Calculated properties

At the HSE06+D3 level, Cs3AgZnGaSb3 (P-62c) shows a magnetization M of 0.0 Bohr magnetons per atom.

According to r2SCAN, Ti4Os3 (R-3) has an E_form of -0.7 eV atom⁻¹.

According to r2SCAN, Al₂N₃H₃ (Cmc2₁, orthorhombic) has a shear modulus of elasticity of 51 GPa and an E-modulus of 121 GPa.

According to r2SCAN, RbAu₂In₃ (P3̄m1, trigonal) has a shear modulus of elasticity of 13 GPa and an E-modulus of 34 GPa.

According to r2SCAN+rVV10, a ZnSiAs₂(211) slab (P4̄2c, tetragonal) has a surface formation energy of 1.0 J/m².

According to r2SCAN, Y₂ScAlN (P4/mmm, tetragonal) has a V/N of 20 Å³ per atom.

According to r2SCAN, MgSnBi2 (I-42d) has an E_form of -0.1 eV atom⁻¹.

At the r2SCAN, from the Fermi surface level, TaMoN (P4/nmm, tetragonal) shows a directionally averaged Drude plasma energy of 5.54 eV.

According to r2SCAN, a CuNb₃O₈(101̄) slab (P2₁/c, monoclinic) has a surface formation energy of 0.9 J/m².

At the PBEsol level, KAlO₂ (Pna2₁, orthorhombic) (temperature: 300) shows a κL along the c axis at room temperature from the phonon BTE with PBEsol of 2.26 W m⁻¹ K⁻¹.

At the r2SCAN level, NiGe (P6₃/mmc, hexagonal) shows a shear modulus of elasticity of 57 GPa and an E-modulus of 152 GPa.

At the r2SCAN level, a Bi₁₂SnO₂₀(211) slab (I23, cubic) shows a surface formation energy of 0.6 J/m².